Simulation summary

compound	symmetry	system	theory	remark	result
gas-phase reaction Ba(dmamp)2 → Ba(dmamp) + dmamp	-	dmamp: 1-dimethylamino-2-methyl-2-propoxo	r2SCAN-D4//PBE0-D3(BJ)	not checked against measurements	bond dissociation energy at 298 K (as an enthalpy) 387.3 kJ mol⁻¹
amorphous SiO2 with 4.1 OH per nm², carrying the product of O-H* + Mo(C6H6)2 → O-Mo(C6H6)(C6H6·H)*	-	reaction Mo(C6H6)(C6H6·H)* + H2 → MoH(C6H6)* + C6H6·H2, lateral cell area: 1.45 nm²	rev-vdW-DF2//r2SCAN+rVV10	not checked against measurements; a lower path may exist; one patch of a glass that a learned potential made; the precursor's own reaction is doubtful; the saddle covers only part of the step; the slab has a lower form	surface reaction barrier starting from the adsorbed state 0.97 eV; apparent activation energy relative to the separated reactants 0.89 eV
the gas-phase dissociation MoSF3 → MoSF2 + F	-	-	B2GP-PLYP-D3(BJ)//ωB97X-D3(BJ)	not checked against measurements; spin-contaminated	BDE(0 K) 4.78 eV
amorphous InGaZnO4 with 6.9 OH per nm²	-	surface In atom (bonded to 4 O, and to Cl of the adsorbate; 1.3 Å below the adsorbate-free surface's top heavy atom) beside intact adsorbed TiCl4, coverage 0.86 per nm²	HSE06 ΔSCF on r2SCAN+rVV10 geometries	its lab check passed, but had no case like this; one small patch, and a learned potential made the glass; the surface is metastable, as it has a lower form; a bond of the surface opens	In 3d5/2 binding energy shift relative to the substrate peak 0.77 eV
reaction Ru(hfac)2* → Ru(CF3C(O)CC(CF3)O)(hfac)* + H* on Ru(0001)	-	hfac: hexafluoroacetylacetonate	optB88-vdW//rev-vdW-DF2	this method puts whole depositions too far uphill	reaction energy at infinite separation of the adsorbed species 0.20 eV
diffusion of subsurface N toward the Pt(111) surface	-	N coverage 4.2 atoms/nm² (2 per cell), most weakly bound atom moving from its most stable subsurface site (depth ≤ 2.15 Å) to its most stable surface site, the rest staying adsorbed	RPBE + harmonic transition-state theory on rescaled rev-vdW-DF2 geometries and vibrations	not checked against measurements	log₁₀[k(200 °C)/s⁻¹] 11.0; log₁₀[k(300 °C)/s⁻¹] 11.4; log₁₀[k(400 °C)/s⁻¹] 11.6
the reactant complex of the gas-phase oxidative addition NiCl2 + H2O → NiH(OH)Cl2	-	triplet	ωB97M-V//ωB97X-D3(BJ)	not checked against measurements	H − H(separated reactants) at 298 K -82.5 kJ mol⁻¹
BaAg5	P6/mmm	r2SCAN-relaxed structure	LAK + Boltzmann transport with a constant mean free path	the same calculation in r2SCAN missed its lab check; so anisotropic that a polycrystal's value can lie far from the mean	apparent carrier density 1/(e·abs(⟨RH⟩)) at 295 K 1.90 ×10²² cm⁻³; Hall mobility per nm of mean free path at 295 K 2.19 cm²/(V s)